crystal & symmetry & case & functional & remark & dissociation barrier of adsorbed N2 (MLIP, on MLIP-relaxed structures) [eV] & transition-state energy for N2 dissociation (MLIP energies and geometries) [eV] \\
\hline
HfCoP & Pnma & (012) surface & PET-MAD, on structures that it relaxed and DFT didn't & on (012), nearest to Co and Hf & 1.28 & -0.43 \\